First-principles data

Cr on Ga's site in wurtzite GaN (space group P63mc) (charge +1, spin 1, about C3v symmetry, nucleus: Cr with 4 N at 1.87 to 1.88 Å, part of the defect and with the most spin) was studied in DD-PBE0 on HSE06 geometries (remark: transition-metal guests' couplings missed their lab check; the orbital term is left out, and may be large), where its isotropic ⁵³Cr hyperfine coupling a equals 18.7 MHz and its axial ⁵³Cr hyperfine coupling b (A∥ = a + 2b) equals -1.07 MHz. Within r²SCAN on HSE06 geometries, a Cr substitutional on Si in low quartz (SiO$_2$) (charge -1, spin 3/2, about C2 symmetry, nucleus: Cr with 4 O at 1.83 to 1.85 Å, part of the defect and with the most spin) (remark: transition-metal guests' couplings missed their lab check; the orbital term is left out, and may be large; in a test radical the isotropic part was over 25% off the all-electron value) is found to have an isotropic ⁵³Cr hyperfine coupling a of 24.4 MHz and an axial ⁵³Cr hyperfine coupling b (A∥ = a + 2b) of 3.72 MHz. Within DD-PBE0 on HSE06 geometries, a Cr substitutional on Hf in monoclinic HfO$_2$ (space group P2$_1$/c, no. 14) (charge -2, spin 2, about C1 symmetry, nucleus: Cr with 4 O at 1.98 to 2.13 Å, part of the defect and with the most spin) (remark: transition-metal guests' couplings missed their lab check; the orbital term is left out, and may be large) is found to have an isotropic ⁵³Cr hyperfine coupling a of 17.3 MHz and an axial ⁵³Cr hyperfine coupling b (A∥ = a + 2b) of -5.24 MHz.